First-principles data

fluorinated monoclinic HfO2(001), with 7.6 bridging F per nm², F atom (bonded to C, and to Hf of the surface) of intact adsorbed CF4, coverage 0.95 per nm² by PBEsol ΔSCF on r²SCAN+rVV10 geometries (remark: not checked against measurements; one of several forms of this termination; the surface is metastable, as it has a lower form) -> F 1s core-electron binding energy shift (ΔCEBE) relative to F bound to C in an isolated CF4 molecule -0.64 eV